First-principles data

W in hcp Ru at the symmetric tilt grain boundary with boundary plane (10-12) and rotation axis [1-210], area per solute atom of 0.69 nm² by r²SCAN (remark: only its sign was checked against measurements) → Rice-Wang change in work of separation per solute atom, solute at its most stable site on either fracture surface (negative if embrittling) -0.17 eV, change in work of separation per unit area (solute at its most stable site on either fracture surface) -0.04 J m-2
Mo solute at the Σ5(310)[001] STGB in fcc Cu, area per solute atom of 0.81 nm² by r²SCAN (remark: only its sign was checked against measurements) → Rice-Wang change in work of separation per solute atom, solute at its most stable site on either fracture surface (negative if embrittling) 0.43 eV, change in work of separation per unit area (solute at its most stable site on either fracture surface) 0.09 J m-2
Mn at the Σ9 symmetric tilt boundary with GB plane (114) and tilt axis [1-10] in bcc Mo, area per solute atom of 0.84 nm² by GGA-PBEsol (remark: only its sign in r2SCAN was checked against measurements) → Rice-Wang embrittlement energy per solute atom, signed negative for embrittlers and positive for cohesion enhancers, solute not redistributed after cleavage 0.49 eV
RuAl (CsCl prototype), Σ5 (210)[001] symmetric tilt GB, Cl on Ru site, area per solute atom of 1.19 nm² by RPBE (remark: not checked against measurements) → Rice-Wang change in work of separation per solute atom, solute at its most stable site on either fracture surface (negative if embrittling) -3.24 eV
interfacial Si in the Cu(111)/Ti-TiN(111) coincidence interface (Ti-terminated TiN), one solute atom per 0.66 nm², with TiN strained -2.4% and -2.4% to fit a 4:3 surface-cell match at 30° rotation by RPBE (remark: the same calculation in r2SCAN missed its lab check; an idealized interface, with no sites tried inside the TiN; the conductor would break within itself first) → Rice-Wang strengthening energy per solute atom (positive = strengthening, negative = embrittling), solute remaining on the TiN surface 0.38 eV
N at the coincidence interface of Rh(111) with O-terminated α-quartz SiO2(0001), one solute atom per 0.81 nm², matched at 13:4 surface cells, rotated by 13.9°, SiO2 strained by -1.5% and -1.5% by r²SCAN (remark: this method missed its lab check; an idealized interface, with no sites tried inside the SiO2; the host has moments that may be an artifact; the fracture surfaces are metastable; the bare oxygen-rich face may have a lower form) → Rice-Wang change in work of separation per solute atom, solute on the Rh fracture surface (negative if embrittling) -1.25 eV, change in the Griffith work of interfacial separation due to the solute (solute on the Rh fracture surface) -0.25 J m-2
Cu substituting for Ni at the Σ5 (310)[001] symmetric tilt grain boundary in CsCl-type NiAl, one solute atom per 0.78 nm² by RPBE (remark: not checked against measurements) → Rice-Wang change in work of separation per solute atom, solute at its most stable site on either fracture surface (negative if embrittling) -0.47 eV
Cl substituting for Ni at the metastable form of the coincidence interface of Si-terminated NiSi2(111) with O-terminated α-quartz SiO2(0001), one solute atom per 0.88 nm², with SiO2 strained 2.4% and 2.4% to fit a 7:4 surface-cell match at 19.1° rotation by GGA-PBEsol (remark: the same calculation in r2SCAN missed its lab check; an idealized interface, with no sites tried inside the SiO2; the partner has distorted; the clean interface may be only metastable; a lower, rearranged form isn't counted; the fracture surfaces are metastable; the conductor would break within itself first; the bare oxygen-rich face may have a lower form) → Rice-Wang strengthening energy per solute atom (positive = strengthening, negative = embrittling), solute remaining on the NiSi2 surface -1.44 eV
Al at the Ru(0001)/Ta-terminated WC-type TaN(0001) coincidence interface, one solute atom per 1.01 nm², with TaN strained 2.2% and 2.2% to fit a 16:13 surface-cell match at 13.9° rotation by RPBE (remark: the same calculation in r2SCAN missed its lab check; an idealized interface, with no sites tried inside the TaN; the conductor would break within itself first) → Rice-Wang change in work of separation per solute atom, solute on the Ru fracture surface (negative if embrittling) -0.66 eV
Mo at the Σ9 symmetric tilt boundary with GB plane (114) and tilt axis [1-10] in bcc W, area per solute atom of 0.85 nm² by r²SCAN (remark: only its sign was checked against measurements) → Rice-Wang change in work of separation per solute atom, solute at its most stable site on either fracture surface (negative if embrittling) -0.33 eV, change in work of separation per unit area (solute at its most stable site on either fracture surface) -0.06 J m-2
Zn at the Cu/TaN coincidence phase boundary, (111) plane of Cu against the Ta-terminated (0001) plane of WC-type TaN, one solute atom per 0.66 nm², with TaN strained -0.6% and -0.6% to fit a 4:3 surface-cell match at 30° rotation by r²SCAN (remark: this method missed its lab check; an idealized interface, with no sites tried inside the TaN; the host has moments that may be an artifact; the conductor would break within itself first) → Rice-Wang strengthening energy per solute atom (positive = strengthening, negative = embrittling), solute remaining on the TaN surface -0.23 eV, solute-induced change in the work of separation per unit area, with the solute left on the TaN fracture surface -0.06 J m-2
P substituting for Ti at the coincidence interface of C54 TiSi2(001) with Si-terminated 3C-SiC(111), area per solute 0.59 nm², commensurate at 3:7 surface cells, twist angle of 10.7°, in-plane strains of 1.6% and 1% in SiC, lattice axes labelled a < b < c by GGA-PBEsol (remark: the same calculation in r2SCAN missed its lab check; an idealized interface, with no sites tried inside the SiC; the two sides sheared, so it depends on the coverage) → Rice-Wang strengthening energy per solute atom (positive = strengthening, negative = embrittling), solute remaining on the TiSi2 surface -1.06 eV
interstitial C at the coincidence interface of B20 CoSi(001) with Ti-terminated TiN(111), one solute atom per 1.15 nm², with TiN strained 1.5% and -2.4% to fit a 6:15 surface-cell match at 0° rotation by r²SCAN (remark: this method missed its lab check; an idealized interface, with no sites tried inside the TiN; the host has moments that may be an artifact; the interface was relaxed in a higher electronic state; the conductor would break within itself first) → Rice-Wang strengthening energy per solute atom (positive = strengthening, negative = embrittling), solute remaining on the TiN surface -0.41 eV, solute-induced change in the work of separation per unit area, with the solute left on the TiN fracture surface -0.06 J m-2
oxygen incorporated interstitially at the coincidence phase boundary between (111)-oriented Al3Sc and (0001)-oriented titanium, 0.87 nm² of interface per solute atom, supercell with 1:4 surface cells, rotation angle 0°, in-plane strains in Ti of -1.6% and -1.6% by RPBE (remark: the same calculation in r2SCAN missed its lab check; an idealized interface, with no sites tried inside the Ti; the conductor would break within itself first) → Rice-Wang strengthening energy per solute atom (positive = strengthening, negative = embrittling), solute remaining on the Al3Sc surface -0.17 eV
interstitial O at the coincidence interface of Al3Sc(111) with Ta-terminated WC-type TaN(0001), one solute atom per 0.87 nm², matched at 1:4 surface cells, rotated by 0°, TaN strained by -1.6% and -1.6% by RPBE (remark: the same calculation in r2SCAN missed its lab check; an idealized interface, with no sites tried inside the TaN; the conductor would break within itself first) → Rice-Wang strengthening energy per solute atom (positive = strengthening, negative = embrittling), solute remaining on the TaN surface -2.34 eV
N (interstitial) at the MoSi2(110)∥SiC(111) coincidence interface (tetragonal MoSi2, Si-terminated 3C-SiC), one solute atom per 0.71 nm², with SiC strained -2% and -2.3% to fit a 4:9 surface-cell match at 0.1° rotation by RPBE (remark: the same calculation in r2SCAN missed its lab check; an idealized interface, with no sites tried inside the SiC) → Rice-Wang strengthening energy per solute atom (positive = strengthening, negative = embrittling), solute remaining on the MoSi2 surface 0.03 eV
Mg solute at the Σ5(210)[001] STGB in fcc Rh, area per solute atom of 0.81 nm² by RPBE (remark: only its sign in r2SCAN was checked against measurements) → Rice-Wang change in work of separation per solute atom, solute at its most stable site on either fracture surface (negative if embrittling) -0.51 eV
silicon on Al sites in the NiAl(110) / Ta-terminated WC-type TaN(0001) coincidence interface, one solute atom per 1.51 nm², with TaN strained 1.5% and -0.6% to fit a 13:20 surface-cell match at 16.1° rotation by r²SCAN (remark: this method missed its lab check; an idealized interface, with no sites tried inside the TaN; the host has moments that may be an artifact; the conductor would break within itself first) → Rice-Wang strengthening energy per solute atom (positive = strengthening, negative = embrittling), solute remaining on the TaN surface 2.32 eV, solute-induced change in the work of separation per unit area, with the solute left on the TaN fracture surface 0.25 J m-2
interstitial H at the Si-terminated NiSi2(111) ∥ Ta-terminated WC-prototype TaN(0001) coincidence interface, one solute atom per 0.88 nm², with TaN strained -1% and -1% to fit a 7:12 surface-cell match at 10.9° rotation by r²SCAN (remark: this method missed its lab check; an idealized interface, with no sites tried inside the TaN; the host has moments that may be an artifact; the conductor would break within itself first) → Rice-Wang strengthening energy per solute atom (positive = strengthening, negative = embrittling), solute remaining on the NiSi2 surface -0.16 eV, solute-induced change in the work of separation per unit area, with the solute left on the NiSi2 fracture surface -0.03 J m-2
Cl substituting for Co at the coincidence interface of Si-terminated CoSi2(111) with Si-terminated 3C-SiC(111), one solute atom per 1.10 nm², with SiC strained 1.5% and 1.5% to fit a 9:13 surface-cell match at 13.9° rotation by r²SCAN (remark: this method missed its lab check; an idealized interface, with no sites tried inside the SiC; a lower, rearranged form isn't counted) → Rice-Wang strengthening energy per solute atom (positive = strengthening, negative = embrittling), solute remaining on the CoSi2 surface -3.22 eV, solute-induced change in the work of separation per unit area, with the solute left on the CoSi2 fracture surface -0.47 J m-2
interstitial B at the Σ5 (310)[001] symmetric tilt grain boundary in θ-CuAl2, area per solute atom of 0.91 nm² by r²SCAN (remark: not checked against measurements) → Rice-Wang embrittlement energy per solute atom, signed negative for embrittlers and positive for cohesion enhancers, solute not redistributed after cleavage -0.19 eV, ΔW_sep per unit area, no solute redistribution after cleavage -0.03 J m-2, interstitial free-surface segregation energy relative to bulk CuAl2, solute left where the cleavage places it (negative when bound) -0.51 eV
S at the Mo(110)/Ru(0001) coincidence interface, 1.05 nm² of interface per solute atom, supercell with 15:16 surface cells, rotation angle 24.7°, in-plane strains in Ru of 3% and 0.9% by RPBE (remark: the same calculation in r2SCAN missed its lab check; an idealized interface, with no sites tried inside the Ru) → Rice-Wang change in work of separation per solute atom, solute on the Mo fracture surface (negative if embrittling) -3.08 eV
interstitial fluorine at the coincidence boundary between the (110) face of tetragonal MoSi2 and the N-terminated TiN(111) surface, one solute atom per 0.71 nm², with TiN strained 0.9% and 0.6% to fit a 4:9 surface-cell match at 0.1° rotation by GGA-PBEsol (remark: the same calculation in r2SCAN missed its lab check; an idealized interface, with no sites tried inside the TiN; the fracture surfaces are metastable) → Rice-Wang strengthening energy per solute atom (positive = strengthening, negative = embrittling), solute remaining on the TiN surface -0.68 eV
Ag at the Cu(111)/C-terminated 3C-SiC(-1-1-1) coincidence interface, one solute atom per 0.72 nm², with SiC strained -1.4% and -1.4% to fit a 13:9 surface-cell match at 13.9° rotation by RPBE (remark: the same calculation in r2SCAN missed its lab check; an idealized interface, with no sites tried inside the SiC; includes a transfer of charge that parted faces wouldn't have) → Rice-Wang strengthening energy per solute atom (positive = strengthening, negative = embrittling), solute remaining on the SiC surface -0.27 eV
N interstitial in the (101) twin boundary of TiSi2 with the C54 structure, 1 solute atom per 0.80 nm², axes chosen with a < b < c by RPBE (remark: not checked against measurements) → Rice-Wang change in work of separation per solute atom, solute at its most stable site on either fracture surface (negative if embrittling) -2.04 eV
P substitution for Mo at the (112)[1-10] symmetric tilt GB in C11b-type MoSi2, area per solute atom of 0.82 nm² by r²SCAN (remark: not checked against measurements) → Rice-Wang change in work of separation per solute atom, solute at its most stable site on either fracture surface (negative if embrittling) -2.04 eV, change in work of separation per unit area (solute at its most stable site on either fracture surface) -0.40 J m-2, E_seg^FS (substitutional in bulk MoSi2 → lowest-energy site on either fracture surface, negative = bound) -4.67 eV
Cl at the coincidence interface of Ir(111) with N-terminated TiN(111), one solute atom per 1.02 nm², matched at 16:13 surface cells, rotated by 13.9°, TiN strained by 0.8% and 0.8% by RPBE (remark: the same calculation in r2SCAN missed its lab check; an idealized interface, with no sites tried inside the TiN) → Rice-Wang strengthening energy per solute atom (positive = strengthening, negative = embrittling), solute remaining on the TiN surface -2.53 eV
interstitial N at the (110) twin boundary in MnP-type NiSi, one solute atom per 0.68 nm² by RPBE (remark: not checked against measurements; the fracture surfaces are metastable) → Rice-Wang change in work of separation per solute atom, solute at its most stable site on either fracture surface (negative if embrittling) -2.04 eV
P solute at the Σ5(310)[001] STGB in fcc Ir, area per solute atom of 0.94 nm² by RPBE (remark: only its sign in r2SCAN was checked against measurements) → Rice-Wang embrittlement energy per solute atom, signed negative for embrittlers and positive for cohesion enhancers, solute not redistributed after cleavage -1.58 eV
B at the Mo(001)/TiN(001) coincidence interface, one solute atom per 0.79 nm², with TiN strained -0.7% and -0.7% to fit a 8:9 surface-cell match at 45° rotation by GGA-PBEsol (remark: the same calculation in r2SCAN missed its lab check; an idealized interface, with no sites tried inside the TiN) → Rice-Wang change in work of separation per solute atom, solute on the Mo fracture surface (negative if embrittling) -0.39 eV
interstitial N at the coincidence interface of B20 CoSi(001) with bcc Ta(110), 1.15 nm² of interface per solute atom, supercell with 6:15 surface cells, rotation angle 1°, in-plane strains in Ta of 2.7% and -3.2% by GGA-PBEsol (remark: the same calculation in r2SCAN missed its lab check; an idealized interface, with no sites tried inside the Ta; the interface was relaxed in a higher electronic state; the conductor would break within itself first) → Rice-Wang strengthening energy per solute atom (positive = strengthening, negative = embrittling), solute remaining on the CoSi surface 2.41 eV
substitutional Mn on Co sites at the Σ11 (113)[1-10] symmetric tilt grain boundary of fluorite-type CoSi2, area per solute atom of 0.94 nm² by GGA-PBEsol (remark: not checked against measurements; the fracture surfaces are metastable) → Rice-Wang change in work of separation per solute atom, solute at its most stable site on either fracture surface (negative if embrittling) -0.08 eV